Zn2Cd2S3Se in P3m1, trigonal, [1-100] axis strained by +3.6%, remaining dimensions unchanged by HSE06@PBE -> calculated direct gap Eg,dir 1.539 eV
scandium cobalt ruthenium oxide Sc2CoRuO6 in C2/m, monoclinic by LDA -> magnetic moment per atom 0.30 μB per atom
magnesium zirconium titanium oxide Mg2ZrTiO6 in I4/m, tetragonal by PBEsol -> volume 11.3 A^3/atom
TaNb2Ru3 intermetallic in P4/mmm, tetragonal by r2SCAN -> density of states within about 0.2 eV of the Fermi energy 0.978 states/eV per atom
ZnGa2 in Fm-3m by PBEsol -> volume 17.8 A^3/atom
MgHgSeTe in R3m, rhombohedral by PBE -> E_f -0.57 eV per atom
indium aluminum gallium oxide InAl2GaO6 in Cm, monoclinic by SevenNet-0 (machine-learned potential) -> volume 11.3 A^3/atom
barium hafnium tin sulfide Ba3HfSn2S9 in Cmmm, orthorhombic by revTPSS (remark: doubtful) -> density of states within about 0.4 eV of the Fermi energy 0.211 states/eV per atom
SnPbSeTe in P4/mmm, +1.5% uniaxial strain along [001] by PBEsol -> strain-induced change in total energy 2.556 meV/atom, stress along the uniaxial loading direction (positive for tension) 1.802 GPa
tungsten molybdenum sulfide WMoS4, two-dimensional crystal by PBEsol -> ionization potential (IP) 5.86 eV
strontium copper iron oxide SrCuFeO3 in P2/m, monoclinic by PBE -> density of states within about 0.4 eV of the Fermi energy 0.256 states/eV per atom, spin polarisation of the electronic states near the Fermi level -79.58 %, largest single-site spin moment (m_max) 2.823 Bohr magnetons
GaIn3Se2S2 in P3m1, trigonal, -3.6% (0001) biaxial strain by r²SCANh -> calculated direct gap Eg,dir 2.310 eV
SnNaIBr2 in P4/mmm, tetragonal by PET-MAD-S 1.6 (machine-learned potential) -> lowest zone-center optical phonon frequency (negative if imaginary) -90.57 cm^-1
yttrium scandium indium nitride YSc2InN4 in I4/mmm, tetragonal, -4.5% strain applied along the [110] axis by PBE -> strain-induced change in total energy 25.96 meV/atom, stress along the uniaxial loading direction (positive for tension) -14.78 GPa
magnesium zinc oxide MgZnO2 in P-4m2, tetragonal, +5.4% [100]/[001] shear strain by LDA (remark: without LO-TO splitting) -> ω_max(Γ) 561 cm^-1
Sn2GeSe3 in P-3m1, -1.5% biaxial strain in the (0001) plane by PBE -> perpendicular strain ε⊥ along the (0001) normal 1.392 %
Ca5ZnO6 in P-6m2 by optB88-vdW -> directional harmonic mean hole mass ⟨1/mh*⟩⁻¹ 3.933 m₀
Cd4SSeTe2 in P3m1, trigonal, -2% strain applied along the [0001] axis by PBEsol -> strain-induced change in total energy 2.208 meV/atom, stress along the uniaxial loading direction (positive for tension) -1.078 GPa
hafnium titanium vanadium silicide Hf2Ti2VSi3 in Pm, monoclinic, -0.75% (010) biaxial strain by PBE -> unit cell dimension a 5.171 Å, lattice constant b 3.734 Å, c-axis lattice parameter 6.811 Å, ρ 7.427 g/cc, ⟨dNN⟩ 2.546 Å, minimum first-shell distance around Hf 2.657 Å
LaHg2 intermetallic in P6/mmm, hexagonal by r2SCAN -> density of states within about 0.2 eV of the Fermi energy 0.746 states/eV per atom, mean carrier speed at the Fermi energy 5.004 10⁵ m/s
HfZrPd2Al2 intermetallic in P-62m, hexagonal by PET-OMat-S (machine-learned potential) -> E_f -0.76 eV per atom
zinc blende magnesium telluride by PBE -> Poisson's ratio (Hill) 0.288, polycrystalline longitudinal sound velocity 3.887 km/s, aggregate shear-wave velocity VS 2.121 km/s, Debye temperature from elastic constants 214.9 K
cadmium mercury zinc selenide CdHgZnSe3 in P3m1, trigonal by Stillinger-Weber (force field) -> volume 26.0 A^3/atom
Mn2CuAsSe4 in Cm, monoclinic, -2% (001) biaxial strain by PBEsol -> calculated direct gap Eg,dir 0.276 eV
SnGeN2 in I-42d, tetragonal, pressure: 8 GPa by PBEsol -> density of states within about 0.2 eV of the Fermi energy 0.024 states/eV per atom
Al4P3As in R3m by PBE -> E_f -0.59 eV per atom
KLaZr2O6 in Pmm2 by SevenNet-l3i5 (machine-learned potential) -> Hill-averaged shear modulus GH 58.48 GPa, Young's modulus (Voigt–Reuss–Hill average) 152.8 GPa, Poisson's ratio (Hill) 0.307, polycrystalline longitudinal sound velocity 6.394 km/s, aggregate shear-wave velocity VS 3.376 km/s, Debye temperature from elastic constants 457.9 K
BaPbTi2O6 in P4/mmm by PBEsol -> calculated band gap Eg 1.83 eV
Ti2SrGeO6 in P4/mmm, tetragonal by PBEsol -> unit cell dimension a 3.867 Å, c-axis lattice parameter 7.723 Å, ρ 5.061 g/cc, ⟨dNN⟩ 2.086 Å, minimum first-shell distance around Ti 1.904 Å, largest Ti–ligand distance in the first coordination shell 1.957 Å
hafnium molybdenum oxide HfMoO4 in P2_1, monoclinic by r2SCAN -> volume 10.9 A^3/atom
manganese gallium aluminum boride Mn4GaAlB4 in Cmmm, orthorhombic, -1% (010) biaxial strain by PBEsol -> volume 8.9 A^3/atom
LiGaSTe in R3m by PET-MAD-S 1.6+D3(BJ) (machine-learned potential) (remark: without LO-TO splitting) -> ω_max(Γ) 412 cm^-1